Simulation summary

tetragonal CaPbNb2O6 (P4mm)
functional: MACE-MPA-0 (machine-learned potential)
formation energy: -2.46 eV atom⁻¹